Calculated properties

## adsorbate-free Cu(100), surface Cu atom (bonded to 8 Cu, and to O of the adsorbate; 0.1 Å above the adsorbate-free surface's top heavy atom; one of 2 alike) beside intact adsorbed iPrOH, adsorbate coverage of 0.99 per nm²
PBEsol ΔSCF on r²SCAN+rVV10 geometries results
core-level Cu 2p3/2 binding energy (from the Fermi level, calibrated to one measured line): 932.40 eV
core-level Cu 2p3/2 binding-energy shift (relative to the substrate's own line): -0.42 eV